Calculated properties

Compound; Space group; Case; Theory; Remark; Result
CsRbCdSnTe4; I222; -; GGA-PBEsol; -; V/N 37 Å³ per atom
Al8PNAs2Bi2Sb2; Pm; -; HSE; doubtful: the cells may differ in a second way, such as a distortion that only some of them made, so their differences needn't come from the stated change; calculated bandgap energy 0.4 eV
ScZn2; P63/mmc; -; GGA-PBEsol; -; DOS within ~0.4 eV of EF 0.844 states/eV per atom
AuCrTe2; R-3m; (10-10)-oriented surface, film thickness 5.7 Å; GGA-PBEsol; -; work function Φ 4.7 eV
Zr3Nb2N5; C2/m; (100)-oriented surface, film thickness 13.8 Å; WC; -; work function Φ 4.2 eV
Sc2PdAu; P4/mmm; (110) surface, 4.7 Å film; MACE-MPA-0 (machine-learned potential); -; surface energy per unit area 1.0 J/m^2
Cs2UO2Cl4; C2/m; -; r²SCAN50; -; "calculated max. energy gap near EF 7.897 eV; calculated E_LUMO − E_HOMO 7.897 eV"
In2Ga5As2Sb5; Imm2; neutral vacant Ga site (site 2 of 3), periodic cell with 28 atoms; r²SCAN; -; calculated E_LUMO − E_HOMO 0.000 eV
Ba2TlNbO6; R-3; neutral Tl-on-Ba antisite defect, supercell size: 30 atoms, reference: pure elements; GGA-PBEsol; -; ΔEf 6.0 eV
CaMgS2; Cmcm; -; r²SCAN; -; electron effective mass 0.57 m_e
SrPd2Al; P63/mmc; (10-10)-oriented surface, film thickness 11.3 Å; r²SCAN; -; surface energy per unit area 1.3 J/m^2
ordered MoS1.5Te0.5; P2/m; neutral vacant S site (site 3 of 3), supercell size: 24 atoms, reference: pure elements; r²SCAN+D3(BJ)+SOC; -; ΔEf 3.3 eV
CaAuIn2; Cmcm; (010) surface, 10.8 Å film; GGA-PBEsol; -; surface energy per unit area 0.7 J/m^2
HfZr2N; Cmc21; (100) surface, 4.8 Å film; r²SCAN; -; work function Φ 3.2 eV
Mg4NbRh5; P4/mmm; (101) surface, 12.2 Å film; PET-OMAD-S (machine-learned potential); -; surface energy per unit area 2.0 J/m^2
Co4Pd3Pt; Cm; -; EAM (force field); -; V/N 13 Å³ per atom
AgCu2; Cm; Fe at the Cu position (site 3 of 6), substituted fraction x = 1/24; vdW-DF2; doubtful: it includes the strain energy of another functional's geometry; substitution energy 0.7 eV
TiI2O7; Cmc21; neutral O vacancy (site 4 of 4), 40-atom cell; r²SCAN50; -; "calculated max. energy gap near EF 6.263 eV; calculated E_LUMO − E_HOMO 6.263 eV"
tetragonal BaMoO4; -; Cd at the Mo position, substituted fraction x = 1/4; SCAN; -; "total magnetic moment per cell 4 μB; maximum spin magnetic moment on a single atom 0.752 μB"
HfCrP; P-62m; -; r²SCAN; -; "unit cell dimension a 6.602 angstrom; lattice parameter c 3.367 angstrom; calculated density 10.25 g/cc; mean nearest-neighbour distance 2.481 angstrom; mean bond length at the P site for 6-fold coordination 2.501 angstrom"
SiSb2Te4; R-3m; sheet, 1-layer slab; HSE; -; conduction band minimum below the vacuum level 4.1 eV
Ag2In; -; (001) film, ~12 Å thick ({0001} of the parent hexagonal lattice), outermost In replaced by Ga; GGA-PBEsol; -; DOS within ~0.2 eV of EF 0.258 states/eV per atom
Ta2NbMo3; P4/mmm; -; PET-OMat-S (machine-learned potential); -; lowest q = 0 optical phonon frequency ν_opt (minus sign if imaginary) 66.63 cm-1
Cr3CN; Cmcm; (110)-oriented surface, film thickness 5.3 Å; HSE; -; work function Φ 3.9 eV